Crystal	System	Method	Remark	Nuclear contribution to the stopping cross section at 133 eV [eV Å²]	Nuclear contribution to the stopping cross section at 398 eV [eV Å²]	Nuclear contribution to the stopping cross section at 1326 eV [eV Å²]	Nuclear contribution to the stopping cross section at 3978 eV [eV Å²]
pair of neutral Zn and Hg atoms in vacuum	projectile: Zn, target: Hg at rest, energy: lab frame, scattering: classical, potential: repulsive part, state: lowest found	scalar-relativistic r²SCAN	not checked against measurements	235	452	843	1410